{"compound": "Au2BrI", "space_group": "P42cm", "method": "rVV10", "min. optical phonon freq. at Γ (imag. as negative) [1/cm]": 20.77}